First-principles data

r2SCAN+rVV10 predicts that AgBi$_2$F$_{12}$ (space group P$\bar{1}$) has a mean Bader charge (Ag) of 1.38 e, a mean Bader charge (Bi) of 2.99 e and a mean Bader charge (F) of -0.61 e.

r2SCAN predicts that Ca2Cu4Ga3Ge (space group P-4m2) has a mean Bader basin volume (Ca) of 13.8 Å³, a mean Bader basin volume (Cu) of 17.2 Å³, a mean Bader basin volume (Ga) of 18.9 Å³ and a mean Bader basin volume (Ge) of 20.8 Å³.

r2SCAN gives SrIrPdGa$_2$ (space group P4/nmm) a states at the Fermi level per eV per atom of its element (Sr 4d) of 0.35, a states at the Fermi level per eV per atom of its element (Ir 5d) of 0.31, a states at the Fermi level per eV per atom of its element (Pd 4d) of 0.21, a states at the Fermi level per eV per atom of its element (Ga 4s) of 0.062 and a states at the Fermi level per eV per atom of its element (Ga 4p) of 0.45.

r2SCAN predicts that Zn$_3$GaO$_4$ (space group I$\bar{4}$2m) has a mean Bader basin volume (Zn) of 11.5 Å³, a mean Bader basin volume (Ga) of 9.6 Å³ and a mean Bader basin volume (O) of 13.2 Å³.

r2SCAN+U gives Co$_2$PaOsO$_8$ (space group Cmmm) a largest spin moment within a sphere of 2.52 μB.

r2SCAN predicts that Ag$_3$Sb (space group Pmmn) has an electrons per atom (filled shells, Ag 4d) of 9.9, a band centre from the Fermi level (filled shells, Ag 4d) of -5.12 eV, an electrons per atom (filled shells, Sb 5s) of 1.8, a band centre from the Fermi level (filled shells, Sb 5s) of -9.63 eV, an electrons per atom (filled shells, Sb 5p) of 4.0 and a band centre from the Fermi level (filled shells, Sb 5p) of -3.50 eV.

r2SCAN gives Cu$_5$AuGe$_2$ (space group I4/mmm) an electrons per atom (filled shells, Ge 4p) of 3.3 and a band centre from the Fermi level (filled shells, Ge 4p) of -4.21 eV.

r2SCAN gives Ba$_2$TaN$_3$ (space group Cmcm) a distance to the next valence band of 0.00 eV.

r2SCAN+U+rVV10 predicts that Co$_2$NpBr$_8$ (space group C2/m) has an effective density of valence states at 300 K of 1.8e+20 per cm³, a distance to the next valence band of its spin of 0.11 eV and a distance to the valence top of the other spin of 0.03 eV.

r2SCAN+U gives Mn$_2$PtO$_6$ (space group P321) an elastic constant (C11) of 403 GPa, an elastic constant (C12) of 152 GPa, an elastic constant (C13) of 165 GPa, an elastic constant (C33) of 279 GPa, an elastic constant (C44) of 156 GPa and an elastic constant (C14) of 10.7 GPa.

r2SCAN gives FeNi$_{14}$Sb (space group P4/mmm) a formation energy of -0.01 eV per atom.

r2SCAN+rVV10 gives PdSiS$_3$ (space group C2/m) a bulk modulus of 28 GPa.

r2SCAN gives CaPd$_4$ (space group I4/m) a volume of 16.7 Å³ per atom.

r2SCAN predicts that Sr$_2$Pd$_4$InGe$_3$ (space group P$\bar{4}$m2) has an interband ε2 (3 eV) of 4.6 and an interband ε2 (5 eV) of 6.1.

r2SCAN+rVV10 gives Y$_4$AsTeSe$_2$ (space group P2/m) a states at the Fermi level per eV per atom of its element (Y 4d) of 0.65, a states at the Fermi level per eV per atom of its element (As 4s) of 0.005, a states at the Fermi level per eV per atom of its element (As 4p) of 0.065, a states at the Fermi level per eV per atom of its element (Te 5s) of 0.003, a states at the Fermi level per eV per atom of its element (Te 5p) of 0.081 and a states at the Fermi level per eV per atom of its element (Se 4p) of 0.061.

r2SCAN+rVV10 gives Tl$_2$BeSnSe$_4$ (space group I$\bar{4}$) a mean Bader charge (Tl) of 0.59 e, a mean Bader charge (Be) of 1.63 e, a mean Bader charge (Sn) of 1.22 e and a mean Bader charge (Se) of -1.01 e.

r2SCAN gives Sr$_2$Cu$_3$Ga$_4$Ge (space group P$\bar{4}$m2) a width of hyperbolic range of 0.00 eV and a mean interband ε2 from 800 to 2500 nm of 41.

r2SCAN predicts that MnFeIr$_2$ (space group P4/mmm) has an electrons per atom (filled shells, Mn 3d) of 5.5, a band centre from the Fermi level (filled shells, Mn 3d) of -3.38 eV, an electrons per atom (filled shells, Fe 3d) of 6.4, a band centre from the Fermi level (filled shells, Fe 3d) of -3.89 eV, an electrons per atom (filled shells, Ir 5d) of 8.1 and a band centre from the Fermi level (filled shells, Ir 5d) of -3.42 eV.

r2SCAN gives Zr3As2P (space group P-3m1) a wavelength (dip in reflectance) of 610 nm and a reflectance (dip in reflectance) of 39 %.

r2SCAN predicts that Ba$_2$GeO$_2$S$_2$ (space group P2$_1$/m) has a volume of 22.6 Å³ per atom.

r2SCAN predicts that Sc$_6$TeSe$_3$S$_2$ (space group C2/m) has a states at the Fermi level of 0.58 per eV per atom.

r2SCAN+rVV10 predicts that bismuth tellurochloride (space group P3m1) has a hole mass (in the ab plane) of 1.0 m_e and a hole mass (along c) of 0.85 m_e.

HSE06 predicts that Cs2CrRhS4 (space group C2/c) has a calculated least direct gap of 0.97 eV.

r2SCAN+rVV10 predicts that Y8GaTe4Se3 (space group R-3m) has an absorption of a small sphere in water (400 to 700 nm) of 22 μm²/μm³ and an absorption of a small sphere in water (700 to 1350 nm) of 13 μm²/μm³.